Simulation summary

β-Si3N4 in P63/m, B on Si's site next to C on Si's site, in its lowest form at each charge; DFT-HSE06 (remark: the supercell may bias an open shell's anisotropy; not checked against measurements); slope of the formation energy with tensile biaxial strain in the (001) plane (charge 0): 121 meV/%; slope of the formation energy with tensile strain under uniaxial stress along [100] (charge 0, minimum over orientations): -27 meV/%; slope of the formation energy with tensile strain under uniaxial stress along [100] (charge 0, maximum over orientations): 151 meV/%
surface decomposition of SiHBr3* to SiHBr2* + Br* on the Si termination of Mo3Si(110); harmonic transition-state theory on optB88-vdW//rev-vdW-DF2 (remark: the same calculation in rev-vdW-DF2 missed its lab check on barriers; it probably has a faster way to split; DFT didn't follow the whole path); log10 of the forward rate constant in s⁻¹ (200 °C): 12.5; log10 of the forward rate constant in s⁻¹ (300 °C): 12.5; log10 of the forward rate constant in s⁻¹ (400 °C): 12.5; log10 of the backward rate constant in s⁻¹ (300 °C, per site at unit coverages): 0.6; log10 of the reaction probability per collision from the gas (300 °C): 0.0
F_O defect in a-In-Ga-O (In/Ga = 2/1), O site, original bond lengths 1.83 Å (Ga), 2.03 Å (In), 2.11 Å (In); DFT-HSE06 (remark: a learned potential made the glass; not checked against measurements; one site in one model); reaction energy of filling the O vacancy (negative if favourable) (from ½F2, charge 0 when empty and +1 when filled, Fermi level at the conduction band minimum): -4.46 eV; reaction energy of filling the O vacancy (negative if favourable) (from ½F2, charge +2 when empty and +1 when filled, Fermi level at the conduction band minimum): -4.08 eV
a parallel bilayer of GaSe-type AlS on H-MoTe2 in AbA AbbA stacking, sites lettered from the bottom, anions in capitals, strained to a common lattice; rev-vdW-DF2 (remark: not checked against measurements); electrostatic potential step (vacuum above minus below): 27.0 mV
third intermediate in the aqueous cleavage of the Si-N bond of Si(NH2)3-N(SiH3)2 (a cluster model of silicon nitride) by HF with HCl, 3 further explicit waters, etchant at 1 mol/L, its parts already together, associative path; at this point: adduct; ωB97M-V/SMD//B3LYP-D4; Si-N Wiberg bond order (bond to the leaving group): 0.73; intrinsic atomic orbital charge on the central Si: 1.76 e; intrinsic atomic orbital charge on the leaving N: -1.34 e; Si-O Wiberg bond order (new bond): 0.82
Cl at the (11-22)[1-100] symmetric tilt grain boundary in hcp Ru, replacing Ru, 1.06 solute atoms per nm²; LAK + Landauer transport (remark: the same calculation in r2SCAN missed its lab check on pure metals' clean boundaries; may not be converged); specific resistance added to the clean boundary's: 0.094 fΩ m²; specific resistance: 0.487 fΩ m²; mean electron reflection probability: 45.1 %; Landauer conductance per area: 0.9251 ×10¹⁵ S/m²
a-SiO2 slab with 4.1 surface OH per nm², reaction Mo(CO)6 → Mo(CO)5* + CO at a full inhibitor layer of trimethoxy(propyl)silane (bound by Si(nPr)(OMe)3 + H* → SiC5H13O2* + CH4O; 2.8 per nm²), A = 1.45 nm² per cell; HSE06-D3(BJ)//r2SCAN+rVV10 (remark: not checked against measurements; from a constrained structure, not a true saddle; one patch of a glass that a learned potential made; the slab has a lower form); transition-state energy (relative to the separated reactants): 3.56 eV; activation barrier (from the adsorbed state): 4.08 eV; shift of the transition-state energy by the inhibitor (inhibited less uninhibited surface, each at its best site): 3.31 eV
product complex of the gas-phase ligand exchange Mo(CH2CHCH2)Cp(CO)2 + Si2H6 → MoHCp(CO)2 + CH2CHCH2SiH2SiH3, S = 0; ωB97X-D3(BJ); C-H Mayer bond order (shorter additional bond between the two reactants): 0.14; C-H distance (longer additional bond between the two reactants): 1.93 Å; C-H Mayer bond order (longer additional bond between the two reactants): 0.12; total Hirshfeld charge on the first reactant's atoms: 0.10 e
F interstitial in an amorphous Ga-Zn mixed oxide (Ga:Zn = 1:1 by moles of metal), site where it relaxes to a fluoride ion in the -1 charge state, d(F–Zn) = 1.95, 1.97, 2.43 Å, EF = EC, μ_F = ½E(F2); HSE06 (relaxed in HSE06) (remark: a learned potential made the glass; not checked against measurements; one site in one model); formation energy (charge -1): -3.75 eV
amorphous-phase InGaZnO4, O atom (bonded to 3 In and 1 Zn; 3.41 Å from the defect) at interstitial H (charge -1; as a hydroxyl; nearest metals Zn at 2.6 Å, Zn at 2.7 Å, In at 2.7 Å, Ga at 3.1 Å and Ga at 3.3 Å); DFT-r2SCAN (remark: not checked against measurements; a learned potential made the glass; metals trap two of the electrons, and in HSE06 such forms are almost never as stable as charge +1; includes a lasting rearrangement of the glass; without the cell's charged background, about 0.2 eV higher per unit of positive charge; with the core hole its sign may differ); initial-state O 1s binding-energy shift (relative to its element's mean in the defect-free film): -0.15 eV; initial-state O 1s binding-energy shift (relative to the same atom without the defect): 0.17 eV
gaseous c-C4H2F4⁻, doublet, anion of: 3,3,4,4-tetrafluorocyclobutene; ωB97X-D3(BJ); Hirshfeld charge on each CH group: -0.25 e; Hirshfeld charge on each C atom that bears no H: 0.05 e; Hirshfeld charge on each F atom: -0.15 e; Hirshfeld spin population on each CH group: 0.43; Hirshfeld spin population on each C atom that bears no H: 0.05; Hirshfeld spin population on each F atom: 0.01
the reaction SiHF3* → SiHF2* + F* on Co/Si-terminated CoSi(100); harmonic transition-state theory on rev-vdW-DF2 (remark: this method missed its lab check on barriers); log10 of the forward rate constant in s⁻¹ (200 °C): 6.1; log10 of the forward rate constant in s⁻¹ (300 °C): 7.1; log10 of the forward rate constant in s⁻¹ (400 °C): 7.9; log10 of the backward rate constant in s⁻¹ (300 °C, per site at unit coverages): 9.9; log10 of the reaction probability per collision from the gas (300 °C): 0.0
p-OSG (SiCOH) with 2 CH3 per 3 Si (cell composition Si27C18O45H54), reaction Si-O + HCl → Si-Cl + H-O of one molecule with one Si-O bond, attack on Si bonded to 3 O and 1 C, cleaving one typical 1.62 Å bond to O that bridges 2 Si at 150°; r2SCAN on r2SCAN+rVV10 geometries (remark: not checked against measurements; the glass is a bond-switching model); energy of the molecule beside the bond before it reacts (relative to the free gas and the empty glass): -0.24 eV
charge-compensated In-doped tetragonal Hf0.5Zr0.5O2 (P42/nmc) with In on 12.5% of cation sites and vacancies on 3.12% of O sites, relaxed lattice parameters and positions (zero stress), one Hf14Zr14In4O62 SQS, no configurational averaging; r2SCAN+rVV10; density: 8.135 g/cm³
gaseous Si(NiPr2), name: (diisopropylamido)silicon; ωB97M-V//ωB97X-D3(BJ) (remark: not checked against measurements; a ground state's spin is unsure; more diffuse functions might bind the anion more); adiabatic electron affinity: 0.05 eV; anion vertical detachment energy: 0.14 eV
a-In–Ga–Zn–O with cation ratio In:Ga:Zn = 1:2:1, Ga atom (bonded to 4 O; 3.19 Å from the defect) at an O vacancy (charge 0; the missing O was bonded to 1 In, 2 Ga and 1 Zn; nearest metals Ga at 1.6 Å, In at 1.6 Å, Zn at 1.9 Å, Ga at 3.2 Å and Ga at 3.2 Å); DFT-r2SCAN (remark: such values missed their lab check; a learned potential made the glass; includes a lasting rearrangement of the glass); quadrupole coupling C_Q of ⁷¹Ga: 20.0 MHz; field-gradient asymmetry η: 0.32
Al2O3 on Si(001) with an interfacial SiO2 layer, O atom (bonded to 2 Si at 1.62 to 1.64 Å with an angle of 117°; 2.5 Å into the amorphous SiO2 from the Si/SiO2 interface at the channel's lower face) in a stack; r2SCAN ΔSCF on HSE06 geometries (remark: atoms' shifts narrowly missed their lab check; one small model of the interface); core-level O 1s binding-energy shift (relative to the mean line inside the amorphous SiO2 on the channel's upper face): 0.10 eV
heavily titanium-doped β-Ga2O3 (C2/m) with dopants occupying 8.33% of the gallium sites (3.2×10²¹ atoms/cm³), neutral dopant in a periodic supercell, site coordinated by 6 O, undoped r2SCAN lattice parameters, without SOC; LAK on r2SCAN geometries (remark: not checked against measurements; one dopant per cell can't show mixed charge states); number of free carriers per dopant in the host's bands: 0.00
dissociative electron ionisation of an isolated AlCl2(AsH3) molecule into AlCl2⁺, neutral AsH3 and 2 outgoing electrons; r2SCAN-D4//ωB97X-D3(BJ) (remark: not checked against measurements); thermochemical threshold energy at 0 K: 8.40 eV
CH2C(CH2)NH2 adsorbed on δ-Ni2Si(100) (b < a < c setting) with Ni termination; RPBE//rev-vdW-DF2 (remark: the same calculation in rev-vdW-DF2 missed its lab check); formation energy (against CH4(g), NH3(g) and H2(g)): 3.34 eV
initially clean asymmetric-dimer Si(100)-p(2×2) with F added to a coverage of 6.8 × 10¹⁴ atoms/cm², recoil ejection of SiF from the surface, SiF group with 3 Si–Si bonds to the solid and its Si at 1.51 Å below the outermost atom, launched as a whole with 8.498 eV along the outward normal, 1.18 nm² surface cell, T = 0 K, single trajectory; r2SCAN molecular dynamics; rise of the SiF (at 9 fs): 0.52 Å; rise of the SiF (at 18.84 fs): 1.03 Å; rise of the SiF (at 30.67 fs): 1.52 Å; rise of the SiF (at 45.37 fs): 2.03 Å; rise of the SiF (at 61.06 fs): 2.51 Å; rise of the SiF (at 80.8 fs): 3.04 Å
InSb, Si_i, at the chemical-potential limit giving the lowest formation energy, Δμ(Si) = 0 eV (elemental reference); r2SCAN+rVV10 with HSE06 band edges + a hydrogenic model with r2SCAN's band mass (remark: an unsure finite-size correction; a lower state may be missing; not checked against measurements); formation energy with Fermi level at valence band top (charge +1): 2.26 eV; formation energy with Fermi level at valence band top (charge 0): 2.62 eV
gaseous (allyl)(cyclopentadienyl)palladium (PdCp(allyl)), C atom (bonded to H, 2 C and Pd; C-C 1.40 to 1.44 Å, C-Pd 2.41 Å; one of 5 alike), molecule in isolation; RPBE ΔSCF on r2SCAN+rVV10 geometries (remark: its lab check passed, but lacked some of these elements); core-level C 1s binding energy (from the vacuum level, calibrated to one measured line): 289.61 eV; core-level C 1s binding-energy shift (relative to C bonded to 4 H in gaseous CH4): -1.23 eV
[In(H2O)6]3+ = [In(OH)(H2O)5]2+ + H+ (aqueous); r2SCAN-D4/SMD//B3LYP-D4 with no outer waters and a literature proton hydration energy (remark: the same calculation in ωB97M-V/SMD missed its lab check; the method's mean absolute error on like measurements is 4.0 log units); pKa at 25 °C: -1.2